Q: What does r2SCAN give for a neutral nickel vacancy (6-fold site) in palladium nickel selenide (PdNi5Se8) [I-4m2] (periodic cell with 28 atoms)?
A: The density of states within about 0.4 eV of the Fermi level is 0.596 states/eV per atom.

Task: estimate the rev-vdW-DF2 result for a sheet of ScOI.
Answer: electron affinity 3.97 eV

Q: What does r2SCAN+D3(BJ) give for the (311) surface plane of simple cubic polonium (d_slab = 7.0 Å) (remark: doubtful: it includes the strain energy of another functional's geometry)?
A: The surface energy is 0.42 J/m².

Q: What does PBEsol give for the (100) surface of HfZrZn4 [Immm] (6.4 Å film)?
A: The surface energy is 1.87 J/m².

Q: What does MGGAC give for a neutral As vacancy in GaAsS3Se [P1] (36-atom cell)?
A: The net spin moment of the cell is 1.007 μB and the largest spin moment on one atom is 0.270 μB.

Q: What does PBEsol give for chrome carbide [Cmcm]?
A: The density of states within about 0.4 eV of the Fermi level is 0.765 states/eV per atom.

Q: What does PBEsol give for a neutral gallium-on-titanium antisite (site 2 of 2) in Ti4GaSiC2 [P-6m2] (relative to the pure elements, supercell of 32 atoms)?
A: The defect formation energy is 3.04 eV.

Task: estimate the r2SCAN result for a neutral aluminum vacancy (site 1 of 5) in Al5NAs4 [Cm] (periodic cell with 30 atoms).
Answer: net spin moment of the cell 1 μB and largest spin moment on one atom 0.309 μB

Q: What does vdW-DF3-opt2 give for the (001) surface of Na2CdSiSe4 [I-42m] (9.9 Å film) (remark: doubtful: the gap is so narrow that the bands may be crossed or inverted)?
A: The calculated band gap is 0.02 eV.

Task: estimate the PBEsol result for magnesium-site manganese in magnesium rhodium arsenide (Mg4Rh7As6) [Im-3m] (1 out of 8).
Answer: substitution energy 1.48 eV

Q: What does r2SCAN give for a neutral palladium vacancy in intermetallic MgZrPd2 [P4/mmm] (periodic cell with 32 atoms)?
A: The mean outward shift of the defect site's first shell of neighbours is -0.018 Å and the largest shift of a host atom is 0.127 Å.

Task: estimate the r2SCAN+D3(BJ) result for NbMoS2Se2 [C2/m].
Answer: mean spacing of the layers 6.280 Å

Task: estimate the LDA result for a neutral arsenic vacancy (site 1 of 2) in AsTe2 [P2_1] (supercell of 36 atoms, under arsenic-rich conditions) (remark: doubtful: it includes the strain energy of another functional's geometry).
Answer: defect formation energy 1.07 eV

Task: estimate the vdW-DF3-opt1 result for the (100) surface plane of BaRh2GeP [I4mm] (d_slab = 4.0 Å) (remark: doubtful: it includes the strain energy of another functional's geometry).
Answer: surface energy 1.34 J/m²

Q: What does PBEsol give for Ti8Al2CN5 [P-3m1]?
A: The density of states within about 0.4 eV of the Fermi level is 0.341 states/eV per atom, the shear modulus (Hill average) is 157.5 GPa, the Young's modulus (Hill average) is 377.5 GPa, the elastic constant C11 is 424.5 GPa, the elastic constant C12 is 98.68 GPa and the elastic constant C13 is 112.8 GPa.

Task: estimate the PBEsol result for the (001) surface plane of nickel antimonide (Ni8Sb) [I4/mmm] (d_slab = 5.4 Å).
Answer: largest spin moment on one atom 0.503 μB

Q: What does r2SCAN give for manganese cobalt germanide (Mn2Co3Ge) [Cmmm]?
A: The density of states within about 0.4 eV of the Fermi level is 0.649 states/eV per atom, the spin polarisation near the Fermi level is 25.97 % and the largest spin moment on one atom is 3.385 μB.

Task: estimate the r2SCAN+SOC result for carbon-site germanium (next to 6 V) in niobium vanadium carbide (NbVC) [P3m1] (1 out of 12).
Answer: density of states within about 0.4 eV of the Fermi level 0.583 states/eV per atom

Task: estimate the HSE12s result for the (001) surface plane of intermetallic Au3Ag6In2 [C2/m] (d_slab = 10.1 Å) (remark: doubtful: it includes the strain energy of another functional's geometry).
Answer: surface energy 0.83 J/m²

Task: estimate the r2SCAN+SOC result for the (100) surface plane of LaRu2GeSi [I4mm] (d_slab = 8.5 Å).
Answer: density of states within about 0.2 eV of the Fermi level 0.766 states/eV per atom

Q: What does r2SCAN give for Si substituting for O (site 3 of 5) in monoclinic Y2O3 [C2/m] (1 in 27)?
A: The net spin moment of the cell is 2 μB and the largest spin moment on one atom is 0.796 μB.

Task: estimate the r2SCAN+rVV10 result for Ta3Co4Ge2Si2 [Immm].
Answer: density of states within about 0.4 eV of the Fermi level 0.471 states/eV per atom

In the lab, undoped YVO4 (I41/amd) shows a band gap of 3.8 eV.
Q: What does r2SCAN+rVV10 give for vanadium-site aluminum in yttrium orthovanadate [I4_1/amd] (1 out of 6)?
A: The calculated widest gap near the Fermi level is 2.740 eV and the calculated gap between filled and empty levels is 0.000 eV.

Q: What does PBEsol give for a neutral aluminum-on-antimony antisite (site 1 of 6) in gallium aluminum antimonide (GaAlSb2) [Pmm2] (relative to the pure elements, supercell of 24 atoms) (remark: doubtful)?
A: The defect formation energy is 1.88 eV.

Q: What does r2SCAN give for cubic rubidium lead bromide [Pm-3m]?
A: The volume is 41.5 Å³ per atom.

Experimentally, CdAl2S4 (I-4) has a band gap of 4.2 eV (tetragonal, approximate).
Q: What does HSE06+D3(BJ) give for defect chalcopyrite CdAl2S4 [I-4]?
A: The calculated widest gap near the Fermi level is 3.968 eV and the calculated gap between filled and empty levels is 3.968 eV.

Task: estimate the HSE06 result for cesium rubidium lead bromide (CsRbPb2Br6) [P4/mmm].
Answer: mean electron mass 0.22 electron masses

Task: estimate the MACE-MPA-0 (machine-learned potential) result for a neutral lead vacancy in intermetallic LiZrRhPb [F-43m] (relative to the pure elements, supercell of 32 atoms).
Answer: defect formation energy 2.93 eV

Task: estimate the HSE12s result for a neutral Br vacancy in a sheet of YFBr2 (36-atom cell).
Answer: calculated widest gap near the Fermi level 4.372 eV, calculated gap between filled and empty levels 0.651 eV, net spin moment of the cell 1 μB and largest spin moment on one atom 0.383 μB

Task: estimate the r2SCAN result for intermetallic Sr2MgIn2 [P4/mbm].
Answer: density of states within about 0.4 eV of the Fermi level 0.743 states/eV per atom

Q: What does HSE06 give for the (101) surface plane of Ti4SiBi2 [I4/mcm] (d_slab = 8.9 Å)?
A: The work function is 3.76 eV.

Q: What does rVV10 give for hafnium zirconium tantalum sulfide (Hf2ZrTaS8) [C2/m]?
A: The bulk modulus is 42 GPa.